Computed values

compound	case	functional	isotropic ¹³C hyperfine coupling a [MHz]	axial ¹³C hyperfine coupling b (A∥ = a + 2b) [MHz]	net spin on the atom (in its Voronoi cell) [electrons]
cubic diamond (carbon)	substitutional Al dopant next to a substitutional O dopant (Al_C–O_C), charge 0, spin 1/2, about Cs symmetry, nucleus: C with 4 C at 1.53 to 1.55 Å, 2.34 Å from the atom with the most spin	DD-PBE0 on HSE06 geometries	28.5	3.52	0.029